First-principles data

(010) PtNi$_{2}$Ag$_{3}$O$_{6}$ surface [C2/m], slab thickness = 9.0 Å
functional: DFT-r2SCAN
work function: 5.22 eV

Fe3N2 [Pnma], (001) surface, 5.5 Å film
functional: DFT-HSE06
remark: doubtful: the cells may be in different spin or electronic states, so their differences needn't come from the stated change
work function: 4.48 eV